Simulation summary

With vdW-DF-cx, we obtain for C10H24N2NiO6 (space group #5) (4 GPa) a largest atomic spin magnetic moment of 1.558 μB.

With DFT-r2SCAN, we obtain for AuCu3Sn4 intermetallic (space group #12) (-1.6% biaxial strain parallel to (100)) a longest Sn bond length in the first coordination shell of 2.792 Å and a lattice strain perpendicular to the (100) planes of 1.172 %.